Simulation summary

* bare W(110), reaction OctSH → C8H17S* + H* (by S-H scission; OctSH = 1-octanethiol), 1.48 nm² cell, gas at 10 Pa: transition-state theory on r²SCAN+rVV10 (remark: this method missed its lab check on sticking probabilities; crowded by its periodic images) activation energy for reaction out of the adsorbed state from the Arrhenius equation at 250 °C 0.24 eV, log10 of the frequency factor for reaction of the adsorbed molecule in s⁻¹ at 250 °C 12.7, base-10 logarithm of the unimolecular rate constant from the adsorbed state in s⁻¹ at 250 °C 10.3, common logarithm of the rate coefficient for the reverse process (per second) at 250 °C -5.0, log10 of the reaction probability at 250 °C 0.0
* methylated amorphous SiO2 (a model of SiOCH), with 2.8 Si-CH3 and 1.4 OH per nm², reaction C4H12NSi* + H2O → C4H13NOSi + H* at a full inhibitor layer of bis(dimethylamino)dimethylsilane (bound by SiMe2(NMe2)2 + H* → SiC4H12N* + C2H7N; 0.7 per nm²), 1.45 nm² cell, gas at 10 Pa: transition-state theory on optB88-vdW//r²SCAN+rVV10 (remark: r2SCAN+rVV10 missed its lab check on layers' densities and losses; one patch of a glass that a learned potential made; the slab may have a lower form) activation energy for reaction out of the adsorbed state from the Arrhenius equation at 250 °C 1.53 eV, base-10 logarithm of the unimolecular rate constant from the adsorbed state in s⁻¹ at 250 °C -5.0, common logarithm of the rate coefficient for the reverse process (per second) at 250 °C -2.3, kB T² d ln k_des/dT for the gaseous product at 250 °C 0.88 eV, base-10 logarithm of the product desorption rate constant in s⁻¹ at 250 °C 9.7, log10 of the reaction probability at 250 °C -17.4
* amorphous Si3N4 with surface densities of 4.3 NH2 and 4.3 NH per nm², reaction N-H* + Ru(EtCp)2 → N-Ru(EtCp)* + EtCpH (Ru(EtCp)2 = bis(ethylcyclopentadienyl)ruthenium) at a full inhibitor layer of trichloro(propyl)silane (bound by Si(nPr)Cl3 + H* → SiC3H7Cl2* + HCl; 2.6 per nm²), lateral cell area 1.16 nm², under 10 Pa of gas: transition-state theory on rev-vdW-DF2//r²SCAN+rVV10 (remark: not checked against measurements; a higher saddle may lie on the way; its edge-sharing tetrahedra may be unusually reactive; one patch of a glass that a learned potential made; the slab has a lower form; with estimated vibrations) activation energy for reaction out of the adsorbed state from the Arrhenius equation at 250 °C 4.01 eV, base-10 logarithm of the unimolecular rate constant from the adsorbed state in s⁻¹ at 250 °C -25.7, common logarithm of the rate coefficient for the reverse process (per second) at 250 °C 2.8, log10 of the reaction probability at 250 °C -37.2
* hydroxylated monoclinic ZrO2 (-111) surface with a bridging OH density of 4.5 nm⁻², reaction O-[C4H12NSi]* + Zr(NMe2)4 → O-Zr(NMe2)3* + [C4H12NSi]NMe2* (Zr(NMe2)4 = tetrakis(dimethylamido)zirconium) at a full inhibitor layer of bis(dimethylamino)dimethylsilane (bound by SiMe2(NMe2)2 + H* → SiC4H12N* + C2H7N; 2.3 per nm²), lateral cell area 1.33 nm², under 10 Pa of gas: transition-state theory on ωB97M-V//r²SCAN+rVV10 (remark: not checked against measurements; from a constrained structure, not a true saddle; the reference layer relaxed to a lower form; with estimated vibrations) activation energy for reaction out of the adsorbed state from the Arrhenius equation at 250 °C 3.65 eV, base-10 logarithm of the unimolecular rate constant from the adsorbed state in s⁻¹ at 250 °C -28.4, log10 of the reaction probability at 250 °C -41.7
* pristine Mo(110), reaction butanal → C4H7O* + H* (by C-H scission), lateral cell area 1.12 nm², under 10 Pa of gas: transition-state theory on rev-vdW-DF2//r²SCAN+rVV10 (remark: this method missed its lab check on sticking probabilities) activation energy for reaction out of the adsorbed state from the Arrhenius equation at 250 °C 0.17 eV, base-10 logarithm of the unimolecular rate constant from the adsorbed state in s⁻¹ at 250 °C 11.5, common logarithm of the rate coefficient for the reverse process (per second) at 250 °C 8.2, log10 of the reaction probability at 250 °C 0.0
* bare Cu(111), reaction C5HF6O2* + H2O → Hhfac + OH* at a full inhibitor layer of hexafluoroacetylacetone (enol) (bound by Hhfac → C5HO2F6* + ½ H2; 2.7 per nm²), 1.48 nm² cell, gas at 10 Pa: transition-state theory on rev-vdW-DF2//r²SCAN+rVV10 (remark: r2SCAN+rVV10 missed its lab check on layers' densities and losses; includes a rearrangement of the surface) activation energy for reaction out of the adsorbed state from the Arrhenius equation at 250 °C 0.83 eV, base-10 logarithm of the unimolecular rate constant from the adsorbed state in s⁻¹ at 250 °C 3.9
* bare TiN(100), reaction Zr(NMe2)4 → C8H23N4Zr* + H* (by C-H scission, on the surface's metal atoms; Zr(NMe2)4 = tetrakis(dimethylamido)zirconium) at a full inhibitor layer of aniline (bound by aniline → C6H6N* + ½ H2; 4.5 per nm²), 1.78 nm² cell, gas at 10 Pa: transition-state theory on rev-vdW-DF2//r²SCAN+rVV10 (remark: not checked against measurements; a higher saddle may lie on the way; an unconfirmed saddle; its electronic state is in doubt; with estimated vibrations) activation energy for reaction out of the adsorbed state from the Arrhenius equation at 250 °C 3.02 eV, base-10 logarithm of the unimolecular rate constant from the adsorbed state in s⁻¹ at 250 °C -21.6
* pristine Ru(0001), reaction HfCl4 → HfCl3* + Cl* at a full inhibitor layer of (dimethylamino)trimethylsilane (bound by SiMe3(NMe2) → SiC5H14N* + ½ H2; 1.9 per nm²), lateral cell area 1.57 nm², under 10 Pa of gas: transition-state theory on r²SCAN+rVV10 (remark: not checked against measurements; from a constrained structure, not a true saddle; the inhibitors move aside, over an unknown barrier; the top may be a constrained point on the way into the layer; with estimated vibrations) activation energy for reaction out of the adsorbed state from the Arrhenius equation at 250 °C 0.54 eV, log10 of the frequency factor for reaction of the adsorbed molecule in s⁻¹ at 250 °C 13.0, base-10 logarithm of the unimolecular rate constant from the adsorbed state in s⁻¹ at 250 °C 7.7, common logarithm of the rate coefficient for the reverse process (per second) at 250 °C -5.3, log10 of the reaction probability at 250 °C -5.6
* a-TiO2 (4.1 OH/nm²), reaction O-H* + Ru(tmm)(CO)3 → O-Ru(CO)3(tmm·H)* (Ru(tmm)(CO)3 = tricarbonyl(trimethylenemethane)ruthenium) at a full inhibitor layer of ethanol (bound by EtOH + OH* → C2H5O* + H2O; 4.1 per nm²), less one molecule per cell,, lateral cell area 1.46 nm², under 10 Pa of gas: transition-state theory on ωB97M-V//r²SCAN+rVV10 (remark: not checked against measurements; one patch of a glass that a learned potential made; with estimated vibrations) activation energy for reaction out of the adsorbed state from the Arrhenius equation at 250 °C 1.63 eV, base-10 logarithm of the unimolecular rate constant from the adsorbed state in s⁻¹ at 250 °C -3.2, common logarithm of the rate coefficient for the reverse process (per second) at 250 °C -1.1, log10(r_fwd / s⁻¹) per site at 250 °C, reverse reaction neglected -10.8
* a-Ta2O5 (4.7 OH/nm²), reaction O-H* + MoCl5 → O-MoCl4* + HCl at a full inhibitor layer of (dimethylamino)trimethylsilane (bound by SiMe3(NMe2) + H* → SiC3H9* + C2H7N; 3.9 per nm²), less one molecule per cell,, lateral cell area 1.27 nm², under 10 Pa of gas: transition-state theory on r²SCAN+rVV10 (remark: not checked against measurements; from a constrained structure, not a true saddle; one patch of a glass that a learned potential made; the slab has a lower form; the true top may be higher; with estimated vibrations) activation energy for reaction out of the adsorbed state from the Arrhenius equation at 400 °C 1.32 eV, log10 of the frequency factor for reaction of the adsorbed molecule in s⁻¹ at 400 °C 12.4, base-10 logarithm of the unimolecular rate constant from the adsorbed state in s⁻¹ at 400 °C 2.5, log10 of the reaction probability at 400 °C -11.2
* a-HfO2 (6.7 OH/nm²), reaction O-H* + HfCl4 → O-HfCl3* + HCl at a full inhibitor layer of acetic acid (bound by AcOH + OH* → C2H3O2* + H2O; 6.7 per nm²), less one molecule per cell,, lateral cell area 1.19 nm², under 10 Pa of gas: transition-state theory on rev-vdW-DF2//r²SCAN+rVV10 (remark: not checked against measurements; from a constrained structure, not a true saddle; one patch of a glass that a learned potential made; with estimated vibrations) activation energy for reaction out of the adsorbed state from the Arrhenius equation at 250 °C 1.71 eV, base-10 logarithm of the unimolecular rate constant from the adsorbed state in s⁻¹ at 250 °C -3.4, log10 of the reaction probability at 250 °C -8.3
* amorphous Al2O3 with 7.2 OH per nm², reaction [C4H10O3P]* + Mo(PhEt)2 → [C4H10O3P]Mo(PhEt)* + PhEt (Mo(PhEt)2 = bis(ethylbenzene)molybdenum) at a full inhibitor layer of butylphosphonic acid (bound by BuPO3H2 + OH* → PC4H10O3* + H2O; 5.4 per nm²), less one molecule per cell,, 1.11 nm² cell, gas at 10 Pa: transition-state theory on optB88-vdW//r²SCAN+rVV10 (remark: not checked against measurements; crowded by its periodic images; from a constrained structure, not a true saddle; one patch of a glass that a learned potential made; the products lie above the transition state; the reference layer relaxed to a lower form; the slab has a lower form; with estimated vibrations) activation energy for reaction out of the adsorbed state from the Arrhenius equation at 250 °C 2.54 eV, base-10 logarithm of the unimolecular rate constant from the adsorbed state in s⁻¹ at 250 °C -12.3